Simulation summary

Within r²SCAN+SOC, Li2CaHfCl8 (P-1) is found to have a SOC-induced valence-band spin splitting of 0.00 meV, a valence-band spin-splitting coefficient α of 0.00 eV Å, a conduction-band spin splitting of 0.00 meV and a spin-splitting parameter α of the conduction band of 0.00 eV Å.

Within r²SCAN+SOC, BiI3 (#162) is found to have a SOC-induced valence-band spin splitting of 0.00 meV, a valence-band spin-splitting coefficient α of 0.00 eV Å, a conduction-band spin splitting of 0.00 meV and a spin-splitting parameter α of the conduction band of 0.00 eV Å.

Within r²SCAN+SOC, V3LiO8 (#11) is found to have a SOC-induced valence-band spin splitting of 0.00 meV, a valence-band spin-splitting coefficient α of 0.00 eV Å, a conduction-band spin splitting of 0.00 meV and a spin-splitting parameter α of the conduction band of 0.00 eV Å.

Within r²SCAN+SOC, ReNa3O5 (#152) is found to have a SOC-induced valence-band spin splitting of 3 meV, a conduction-band spin splitting of 24 meV and a spin-splitting parameter α of the conduction band of 0.11 eV Å.

Within r²SCAN+SOC, Fr5CuO2Se (P4/mmm) is found to have a SOC-induced valence-band spin splitting of 0.00 meV, a valence-band spin-splitting coefficient α of 0.00 eV Å, a conduction-band spin splitting of 0.00 meV and a spin-splitting parameter α of the conduction band of 0.00 eV Å.

Within r²SCAN+SOC, Pa2CaSr3N6 (#12) is found to have a SOC-induced valence-band spin splitting of 0.00 meV, a valence-band spin-splitting coefficient α of 0.00 eV Å, a conduction-band spin splitting of 0.00 meV and a spin-splitting parameter α of the conduction band of 0.00 eV Å.

HfIn2BaF8 (#10) was studied in r²SCAN+SOC, where its SOC-induced valence-band spin splitting equals 0.00 meV, its valence-band spin-splitting coefficient α equals 0.00 eV Å, its conduction-band spin splitting equals 0.00 meV and its spin-splitting parameter α of the conduction band equals 0.00 eV Å.

Within r²SCAN+SOC, Ru(CO)3(BF4)2·3H2O (#148) is found to have a SOC-induced valence-band spin splitting of 0.00 meV, a valence-band spin-splitting coefficient α of 0.00 eV Å, a conduction-band spin splitting of 0.00 meV and a spin-splitting parameter α of the conduction band of 0.00 eV Å.

V2Bi4O11 (#2) was studied in r²SCAN+SOC, where its SOC-induced valence-band spin splitting equals 0.00 meV, its valence-band spin-splitting coefficient α equals 0.00 eV Å, its conduction-band spin splitting equals 0.00 meV and its spin-splitting parameter α of the conduction band equals 0.00 eV Å.

TaMgLaSrO6 (#216) was studied in r²SCAN+SOC, where its SOC-induced valence-band spin splitting equals 0.00 meV, its conduction-band spin splitting equals 0.00 meV and its spin-splitting parameter α of the conduction band equals 0.06 eV Å.

Within r²SCAN+SOC, LaSrBr5 (#11) is found to have a SOC-induced valence-band spin splitting of 0.00 meV, a valence-band spin-splitting coefficient α of 0.00 eV Å, a conduction-band spin splitting of 0.00 meV and a spin-splitting parameter α of the conduction band of 0.00 eV Å.

AlP (#136) was studied in r²SCAN+SOC, where its SOC-induced valence-band spin splitting equals 0.00 meV, its valence-band spin-splitting coefficient α equals 0.00 eV Å, its conduction-band spin splitting equals 0.00 meV and its spin-splitting parameter α of the conduction band equals 0.00 eV Å.

NaLi2LaCl6 (R3) was studied in r²SCAN+SOC, where its SOC-induced valence-band spin splitting equals 10 meV, its valence-band spin-splitting coefficient α equals 0.10 eV Å and its conduction-band spin splitting equals 10 meV.

Cs2SnSb2 (Ibam) was studied in r²SCAN+SOC, where its SOC-induced valence-band spin splitting equals 0.00 meV, its valence-band spin-splitting coefficient α equals 0.00 eV Å, its conduction-band spin splitting equals 0.00 meV and its spin-splitting parameter α of the conduction band equals 0.00 eV Å.

Ba(ClO3)2·H2O (#15) was studied in r²SCAN+SOC, where its SOC-induced valence-band spin splitting equals 0.00 meV, its valence-band spin-splitting coefficient α equals 0.00 eV Å, its conduction-band spin splitting equals 0.00 meV and its spin-splitting parameter α of the conduction band equals 0.00 eV Å.

C14H16AlNS2 (P-1) was studied in r²SCAN+SOC, where its SOC-induced valence-band spin splitting equals 0.00 meV, its valence-band spin-splitting coefficient α equals 0.00 eV Å, its conduction-band spin splitting equals 0.00 meV and its spin-splitting parameter α of the conduction band equals 0.00 eV Å.